When InN (F4̄3m) (biaxially strained by -1.6% in the (001) plane) is calculated with DFT (PBEsol), the lowest zone-center optical phonon frequency (negative if imaginary) is 457.7 cm⁻¹.

When RuCoB2 (P21/m) is calculated with MACE-MPA-0 (machine-learned potential) (remark: doubtful: it relaxed to a cell whose proportions differ from the given one's by over 8%), the lowest zone-center optical phonon frequency (negative if imaginary) is 115.9 cm⁻¹.

We ran PBE+D3(BJ) on InSbSe₂Te (R3m) (+2% biaxial strain in (0001), no Poisson relaxation) and found that its lowest zone-center optical phonon frequency (negative if imaginary) is 40.04 cm⁻¹.

When Zn₂HfTiO₆ (C2/m) is calculated with DFT (PBE), the lowest zone-center optical phonon frequency (negative if imaginary) is -217.0 cm⁻¹.

We ran SevenNet-l3i5+D3(BJ) (machine-learned potential) on KLaTi₂O₆ (Amm2) and found that its lowest zone-center optical phonon frequency (negative if imaginary) is 48.36 cm⁻¹.

We ran optB88-vdW on WO₂ (P6₃/mmc) and found that its lowest zone-center optical phonon frequency (negative if imaginary) is -42.93 cm⁻¹.

We ran DFT (PBE) on Zr₂Co₂BiSb (R3m) and found that its lowest zone-center optical phonon frequency (negative if imaginary) is 111.8 cm⁻¹.

When ordered PbSe₀.₅Te₀.₅ (P4mm) (uniaxially strained by +1% along [001]) is calculated with DFT (r2SCAN), the lowest zone-center optical phonon frequency (negative if imaginary) is -39.79 cm⁻¹.

We ran GFN1-xTB (tight binding) on SnSi11 (P-4m2) and found that its lowest zone-center optical phonon frequency (negative if imaginary) is 50.26 cm⁻¹.

When CaZnO₂ (P6̄m2) is calculated with rigid-ion Morse (force field), the lowest zone-center optical phonon frequency (negative if imaginary) is -166.8 cm⁻¹.

When CdHgSSe (R3m) is calculated with DFT (PBE), the lowest zone-center optical phonon frequency (negative if imaginary) is 28.22 cm⁻¹.

When vacancy-ordered double perovskite Cs₂HfI₆ (biaxially strained by +1% in the (110) plane) is calculated with DFT (r2SCAN), the lowest zone-center optical phonon frequency (negative if imaginary) is 13.05 cm⁻¹, the average ε∞ is 3.715 and the long-wavelength refractive index n∞ averaged over polarisation directions is 1.927.

We ran PET-OMat-S (machine-learned potential) on MgAl₂ (P3̄m1) (same cell size and shape as CdAl₂) and found that its lowest zone-center optical phonon frequency (negative if imaginary) is 82.62 cm⁻¹.

We ran DFT (PBE) on HfMn (P-6m2) (remark: not the ground state) and found that its lowest zone-center optical phonon frequency (negative if imaginary) is 115.1 cm⁻¹.

We ran PET-MAD-S 1.6+D3(BJ) (machine-learned potential) on a freestanding sheet of ZrSnS₄ (uniaxially strained in-plane by +0.75%, normal to a shortest lattice vector) and found that its lowest zone-center optical phonon frequency (negative if imaginary) is 55.79 cm⁻¹.

When ordered Al₀.₅In₀.₅Sb (P4̄m2) (uniaxially strained by -0.75% along [001]) is calculated with PET-OMAD-S (machine-learned potential), the lowest zone-center optical phonon frequency (negative if imaginary) is 50.95 cm⁻¹.

We ran MACE-MPA-0 (machine-learned potential) on Li2InGaO4 (P-6m2) and found that its lowest zone-center optical phonon frequency (negative if imaginary) is -164.1 cm⁻¹.

We ran SevenNet-0 (machine-learned potential) on a sheet of CoCl2 (+0.75% uniaxial strain along a shortest lattice vector) and found that its lowest zone-center optical phonon frequency (negative if imaginary) is 138.8 cm⁻¹.

When a sheet of WSeTe (+2.4% biaxial strain in its plane) is calculated with SevenNet-l3i5 (machine-learned potential), the lowest zone-center optical phonon frequency (negative if imaginary) is 95.22 cm⁻¹.

We ran DFT (PBEsol) on Ba2LuTaO6 (Fm-3m) and found that its lowest zone-center optical phonon frequency (negative if imaginary) is -77.46 cm⁻¹, its average ε∞ is 4.795, its long-wavelength refractive index n∞ averaged over polarisation directions is 2.190 and its birefringence Δn (ne − no) is 0.000.

We ran PET-OMat-S (machine-learned potential) on 2H-Si (uniaxially strained by +1% along [11̄00]) and found that its lowest zone-center optical phonon frequency (negative if imaginary) is 117.5 cm⁻¹.

We ran MACE-MPA-0 (machine-learned potential) on CaPdCdGa2 (P4/nmm) and found that its lowest zone-center optical phonon frequency (negative if imaginary) is 43.12 cm⁻¹.

We ran PET-OMat-S (machine-learned potential) on D019 Ti3Ga (P63/mmc) (+1.5% biaxial strain in the (0001) plane, other dimensions held) and found that its lowest zone-center optical phonon frequency (negative if imaginary) is 77.26 cm⁻¹.

We ran SevenNet-l3i5 (machine-learned potential) on ScGaO₃ (R32) and found that its lowest zone-center optical phonon frequency (negative if imaginary) is 155.5 cm⁻¹.

We ran GFN1-xTB (tight binding) on InB₃N₃P (Pmm2) (remark: doubtful: it relaxed to a cell whose proportions differ from the given one's by over 8%) and found that its lowest zone-center optical phonon frequency (negative if imaginary) is -273.1 cm⁻¹.

When In₃GaSe₃S (P3m1) (biaxially strained by +2.4% in the (0001) plane) is calculated with PBE+D3(BJ), the lowest zone-center optical phonon frequency (negative if imaginary) is 21.22 cm⁻¹.

When K₂Na₂OI₂ (I4/mmm) is calculated with SevenNet-l3i5 (machine-learned potential), the lowest zone-center optical phonon frequency (negative if imaginary) is 11.90 cm⁻¹.

When In₂CS (P3m1) is calculated with DFT (PBEsol), the lowest zone-center optical phonon frequency (negative if imaginary) is 64.03 cm⁻¹.

We ran DFT (PBEsol) on HfSiC₂ (P6₃mc) and found that its lowest zone-center optical phonon frequency (negative if imaginary) is 45.45 cm⁻¹.

We ran PET-OMat-S+D3(BJ) (machine-learned potential) on LiSrTiH₆ (F4̄3m) and found that its lowest zone-center optical phonon frequency (negative if imaginary) is 160.7 cm⁻¹.

We ran PET-MAD-S 1.6 (machine-learned potential) on HfMoCN (P3m1) and found that its lowest zone-center optical phonon frequency (negative if imaginary) is 139.2 cm⁻¹.

We ran DFT (PBEsol) on Cs₅RbBr₆ (P3̄m1) and found that its lowest zone-center optical phonon frequency (negative if imaginary) is 20.89 cm⁻¹ and its average ε∞ is 2.648.